DFT results

formula  space group  system  theory  remark  LTC at 300 K with the defect modelled solely by its mass difference ΔM [W/m-K]
4H-SiC  P63mc  Ni on Si's site, 4H polytype, hexagonal (h) Si site, charge -2, 2 unpaired electrons, no free-carrier scattering, 1e20 defects/cm³, averaged over directions  HSE06 (partly with r2SCAN force constants) + T-matrix and Boltzmann transport  the same calculation in r2SCAN missed its lab check on dopants that give free carriers; leaves out scattering by the defect's spin or reorientation; from a small supercell, whose images affect the defect strongly  291